Computed values

| formula | space group | theory | result |
|---|---|---|---|
| La₃N₈Ti₄ | I4/mmm | r²SCAN | density 5.90 g cm⁻³; decomposition energy ΔEd (compound minus competing phases) -13 meV per atom; atomization energy per atom 6.32 eV atom⁻¹; density of states at the Fermi level 0.11 per eV per atom |
| Ta2CuB2 | R-3m | r²SCAN | formation energy from the elements -0.39 eV atom⁻¹ |
| LiMoN₂ | P6₃/mmc | r²SCAN | bulk modulus B 171 GPa |
| HMn₃Pt | P4̄m2 | r²SCAN | bulk modulus B 121 GPa |